Simulation summary

At the HISS level, Zr3C2N [I4/mmm] shows a lowest ω_opt(Γ) (< 0 if imaginary) of 194.5 cm^-1.